1. cubic CaSiO3 perovskite (Pm-3m), Pb substituting for Ca, 12.5% Pb: HSE calculated maximum gap around the Fermi energy 5.536 eV, calculated energy gap between occupied and unoccupied states 5.536 eV
2. Na2PdH4 (sodium palladium hydride) (I4/mmm, tetragonal), V(Na)⁰ center, 28-atom cell: HSE calculated maximum gap around the Fermi energy 3.105 eV, calculated energy gap between occupied and unoccupied states 0.000 eV, total magnetization of the cell 1 μB, maximum local spin moment 0.195 μB
3. In6GaP7 (indium gallium phosphide) (P1, triclinic): HSE calculated maximum gap around the Fermi energy 1.512 eV, calculated energy gap between occupied and unoccupied states 1.512 eV
4. AgIn3As2S2 (P-4m2, tetragonal), V(In)⁰ center (next to 2 As and 2 S), 32-atom cell: r²SCAN calculated maximum gap around the Fermi energy 0.269 eV, calculated energy gap between occupied and unoccupied states 0.000 eV